Simulation summary

compound	space group	system	functional	result
Ba2Cd3O5 (barium cadmium oxide)	No. 12	start: r²SCAN	G0W0@r2SCAN	minimum over k of Ec(k) − Ev(k) in r2SCAN-based G0W0 2.58 eV; minimum direct gap minus fundamental gap from G0W0 on top of r2SCAN 0.60 eV
intermetallic Mg3Ag	No. 194	-	DFT (r2SCAN)	net spin moment 0.0 μ_B/atom
Sc2Se3 (scandium selenide)	No. 70	-	DFT (r2SCAN)	modulus of rigidity (G) 35 GPa; Young's modulus E 87 GPa
ZnBeGeSiN4	No. 31	-	hybrid DFT (HSE06)	E_form -0.7 eV per atom
C3HB2N2	P-3m1	-	r2SCAN+rVV10	modulus of rigidity (G) 102 GPa; Young's modulus E 247 GPa
MgPtO2(OH)2	P42/m	-	DFT (r2SCAN)	E_form -1.4 eV per atom
Tl3YO6 (thallium yttrium oxide)	No. 206	(111) surface plane	DFT (r2SCAN)	ionisation energy 6.2 eV
ordered CdSe0.25S0.75	No. 221	-	r2SCAN+rVV10	ρ 6.28 g/cm^3; energy relative to the most stable decomposition products 55 meV per atom; cohesive energy (E_coh) 2.87 eV per atom